Calculated properties

compound  space group  system  theory  remark  specific surface energy [J/m²]
LiSrBi(210) surface  Pnma, #62  -  r2SCAN  -  0.58
MnCo(101) surface  P4/mmm, #123  -  r2SCAN  -  2.27
AgAlSi₃O₈(101̄) surface  P1̄, #2  -  r2SCAN  -  1.22
Y₃PtAg₂(116) surface  P4/mmm, #123  -  r2SCAN  -  1.13
Mn₅Fe(011) surface  Cmmm, #65  -  r2SCAN  -  2.10
Pb₂₄O₂₃Te(001) surface  Amm2, #38  -  r2SCAN+rVV10  may be polar  0.28
CsSmW2O8  C2/c  (11-2) surface  r2SCAN  -  0.64
Cu₃SbS₃(011) surface  P2₁2₁2₁, #19  -  r2SCAN  -  0.33
strontium gallium tantalate(103) surface  I4/m, #87  -  r2SCAN+rVV10  -  1.62
α-gallium germanium telluride(0001) surface  -  -  r2SCAN+D4  -  0.11
digallium trisulfide(112̄3) surface  P3̄m1, #164  -  r2SCAN+rVV10  perhaps lowered by a distortion  0.30
La₂CuS₄(001) surface  P2₁/c, #14  -  r2SCAN  -  0.66
Ba3Ga4O9  R-3m  (0001) surface  r2SCAN  -  0.58
Ag₁₆CuZn₇Sn₈Te₈S₂₄(201) surface  Cm, #8  -  r2SCAN+rVV10  -  0.52
Tb2Ir2Ga  C2/c  (101) surface  r2SCAN  -  1.30
dinickel boride(111) surface  I4/mcm, #140  ISPIN = 1  RPBE  -  2.06
Ni₂Ir(013) surface  Immm, #71  -  r2SCAN  -  2.17
Mg16Ga7AlP8N32  Cm  (22-1) surface  r2SCAN  -  2.28
LiAg5Cd4  P-1  (10-2) surface  r2SCAN  -  0.77
Cu₃AsSe₄(110) surface  I4̄2m, #121  -  r2SCAN+rVV10  -  0.46
NbAl(010) surface  Cmmm, #65  -  r2SCAN  -  1.88
rock-salt nickelous oxide(100) surface  -  -  r2SCAN+rVV10  -  1.41
BaPd2Ga  Pmmn  (001) surface  r2SCAN+rVV10  -  0.66
tricarbon disulfide(100) surface  Cmce, #64  -  r2SCAN+rVV10  -  0.11
bismuth scandium oxide(101̄0) surface  R3c, #161  -  r2SCAN+rVV10  -  1.22
La3ScO6  R-3  (0001) surface  r2SCAN  perhaps lowered by a distortion  1.03
ordered Cd₀.₈₇₅Zn₀.₁₂₅Te(210) surface  F4̄3m, #216  -  r2SCAN  -  0.45
CuCdGaS3  Cm  (11-2) surface  r2SCAN  -  0.54
LiPt₂(111) surface  Fd3̄m, #227  -  r2SCAN  -  1.30
KCuZnTe₂(001) surface  I4̄m2, #119  -  r2SCAN  -  0.23
ordered GeSe₀.₈₇₅S₀.₁₂₅(1̄12) surface  P1̄, #2  -  r2SCAN+rVV10  -  0.33
Zr₂Be₂In(011̄1) surface  P3̄m1, #164  -  r2SCAN  -  0.13